DFT results

r2SCAN predicts that ordered Sc0.8In0.2N in I4/mmm has an electron effective mass of 0.28 m_e. PBE predicts that Al2NP in Cm (under -2.25% of biaxial strain in the (10-10) plane (on the ordered crystal's own axes)) has a calculated E_LUMO − E_HOMO of 0.000 eV.